Simulation summary

zircon GdVO₄ / r2SCAN shifted to the HSE06 gap / ordinary-ray index of refraction at a wavelength of 589 nm: 2.04 / RI at 589 nm (along c): 2.22